Computed values

Formula, Space group, System, expt., Theory, Remark, Result
hexagonal GaTe, P63/mmc, -, "GaTe (C2/m): formation enthalpy = -78 kJ/mol (298 K, calorimetry)", optB86b-vdW, -, formation energy per atom -0.32 eV atom⁻¹
MnBeSi, Imm2, no spin, -, r2SCAN, -, shear elastic modulus 121 GPa; Young's modulus 303 GPa
KPt3O6, Cmmm, -, -, r2SCAN, the magnetic order is undecided, net spin moment 0.06 Bohr magnetons per atom
Co2SiSe4, I-4, -, -, r²SCAN+rVV10, -, volume 22.0 Å³ per atom